Simulation summary

O vacancy near the o-Hf₀.₅Zr₀.₅O₂(100)/a-SiO₂ interface, 5.0 Å into the amorphous SiO2 from interface 1, total charge 0, reaction: Si-Si + H2O → Si-OH + H-Si
functional: HSE06 + transition-state theory with a kT/h prefactor
remark: one path at one site in one model; may include a change elsewhere in the stack; the start differs between HSE06 and r2SCAN; not checked against measurements
common logarithm of the forward rate coefficient in s⁻¹, with zero-point correction, at 125 °C: -4.0
common logarithm of the forward rate coefficient in s⁻¹, with zero-point correction, at 400 °C: 3.2

gaseous SnH2(NMe2)⁺, singlet, cation of: (dimethylamido)dihydridotin
functional: ωB97X-D3(BJ)
ZPE: 2.635 eV